First-principles data

AM05 gives a neutral Al vacancy (9-fold site) in Sc3NiAl5 in P31m (27-atom cell) an electronic density of states near the Fermi level (within about 0.4 eV) of 0.474 states/eV per atom.